Crystal & Space group & System & Functional & Remark & Result \\
\hline
NbVB & #139 & neutral N interstitial, pure-element reservoirs, 30-atom supercell & r2SCAN+SOC & - & formation energy E_f 0.72 eV \\
LaCu2(110) surface & #141 & d_slab = 12.7 Å & PET-OMAD-S (machine-learned potential) & - & surface energy γ 0.71 J/m^2 \\
La4RhPd(101) surface & #124 & d_slab = 7.1 Å & r2SCAN+SOC & doubtful: it includes the strain energy of another functional's geometry & surface energy γ 0.79 J/m^2 \\
Ti2VSi3 & #38 & - & PET-OMat-S (machine-learned potential) & - & volume 14.1 Å3/atom \\
InGa2AlSb4 & #121 & neutral Sb vacancy, pure-element reservoirs, 32-atom supercell & LAK & doubtful: it includes the strain energy of another functional's geometry & formation energy E_f 2.63 eV \\
Sr3Fe2SnO9 & #147 & neutral antisite Sn on the Fe sublattice, pure-element reservoirs, 45-atom supercell & GGA-PBEsol & - & formation energy E_f -0.69 eV \\
RbKCa2Sb2 & #99 & neutral Rb vacancy, 24-atom simulation cell & HSE & - & computed maximum gap around the Fermi energy 1.726 eV; computed energy separation between the highest filled and lowest empty states 0.073 eV; net magnetic moment of the simulation cell (spin only) 1 μB; largest local spin magnetic moment μ_spin 0.357 μB \\
SrMgZn2F8(010) surface & #65 & d_slab = 10.6 Å & HSEsol & - & computed band gap 6.53 eV \\